Computed values

GGA-PBEsol run on Na2TlBiI6 [R3], neutral Na vacancy (site 1 of 2), 30-atom cell, from the pure elements finished: formation energy = 3.14 eV
GGA-PBEsol run on trigonal Te, neutral interstitial lithium, vs. pure elements, 27 atoms/cell (remark: doubtful) finished: formation energy = -0.74 eV
HSE run on Mg14AgIn [P4/mmm], neutral magnesium monovacancy (site 2 of 5), vs. pure elements, 32 atoms/cell (remark: doubtful: it includes the strain energy of another functional's geometry) finished: formation energy = 0.90 eV
r2SCAN+D3(BJ)-ATM run on ordered In0.5Ga0.375Al0.125As [Pm], neutral indium-on-gallium antisite defect (site 1 of 3), vs. pure elements, 32 atoms/cell finished: formation energy = 0.20 eV
r2SCAN+D4 run on ordered In0.5Ga0.25Al0.25P [Pm], neutral indium monovacancy (site 2 of 4), vs. pure elements, 32 atoms/cell finished: formation energy = 4.56 eV
optB88-vdW run on ScPd5S [P4/mmm], neutral interstitial scandium, vs. pure elements, 28 atoms/cell (remark: doubtful: it includes the strain energy of another functional's geometry) finished: formation energy = -0.41 eV
r2SCAN+SOC run on CaGa4 [P-1], neutral gallium monovacancy (site 2 of 2), Ga-rich limit, 25-atom supercell (remark: doubtful: it includes the strain energy of another functional's geometry) finished: formation energy = 0.94 eV
HSE run on La2HfRh4Ge3 [P-4m2], neutral germanium monovacancy (4-fold site), vs. pure elements, 30 atoms/cell (remark: doubtful: it includes the strain energy of another functional's geometry) finished: formation energy = 3.01 eV
PET-OMat-S (machine-learned potential) run on ordered Sb2S0.5Se0.5Te2, neutral tellurium monovacancy (site 1 of 4) in a sheet, vs. pure elements, 20 atoms/cell finished: formation energy = 1.47 eV
SevenNet-0 (machine-learned potential) run on Cs2AgCl3 [Pnma], neutral interstitial hydrogen, vs. pure elements, 48 atoms/cell finished: formation energy = 1.54 eV
rVV10 run on Ca2HgBr6 [C2/m], neutral interstitial bromine, vs. pure elements, 27 atoms/cell (remark: doubtful) finished: formation energy = 0.89 eV
HSE run on ordered BaPt3Sn0.5Ge0.5 [C2/m], neutral barium monovacancy, vs. pure elements, 30 atoms/cell (remark: doubtful: it includes the strain energy of another functional's geometry) finished: formation energy = 4.41 eV
GGA-PBEsol run on Pd8Ge [I4/mmm], neutral germanium-on-palladium antisite defect (next to 2 Ge and 10 Pd), Pd-rich limit, 27-atom supercell finished: formation energy = 0.19 eV
PET-MAD-S 1.6 (machine-learned potential) run on La4Sb3O4 [C2], neutral lanthanum monovacancy (site 2 of 3), vs. pure elements, 33 atoms/cell finished: formation energy = 5.39 eV
GGA-PBEsol run on Ti4TaV3C4 [R3m], neutral carbon monovacancy (next to 3 Ti and 3 V), vs. pure elements, 24 atoms/cell finished: formation energy = 2.53 eV
r2SCAN+SOC run on Hf2AlN [R-3m], neutral hafnium monovacancy, vs. pure elements, 28 atoms/cell (remark: doubtful: it includes the strain energy of another functional's geometry) finished: formation energy = 2.41 eV
vdW-DF2 run on CaRh2Ge2 [P4/nmm], neutral calcium monovacancy, vs. pure elements, 30 atoms/cell (remark: doubtful: it includes the strain energy of another functional's geometry) finished: formation energy = 2.42 eV
GGA-PBEsol run on ZrNb3C4 [R-3m], neutral Zr-on-Nb antisite (site 1 of 2), 32-atom cell, from the pure elements finished: formation energy = -0.53 eV
r²SCAN run on Nb2MoRu [P4/mmm], neutral niobium-on-ruthenium antisite defect, vs. pure elements, 32 atoms/cell finished: formation energy = 0.66 eV
GGA-PBEsol run on CaIn2O4 [Cmcm], neutral calcium monovacancy, vs. pure elements, 28 atoms/cell finished: formation energy = 9.29 eV
r2SCAN+D3(BJ)-ATM run on Ti10CuSb5 [C2], neutral Ti vacancy (6-fold site), 32-atom cell, from the pure elements finished: formation energy = 1.71 eV
HSE run on ordered AlP0.2Sb0.8 [Imm2], neutral antimony-on-phosphorus antisite defect, vs. pure elements, 70 atoms/cell (remark: doubtful: it includes the strain energy of another functional's geometry) finished: formation energy = 0.61 eV
PET-MAD-S 1.6 (machine-learned potential) run on Pd3Al [P4/mbm], neutral aluminum-on-palladium antisite defect (12-fold site), Pd-rich limit, 32-atom supercell finished: formation energy = 1.78 eV
PET-OMAD-S (machine-learned potential) run on La8SiSb5 [I-4], neutral La interstitial, 28-atom cell, from the pure elements finished: formation energy = 1.05 eV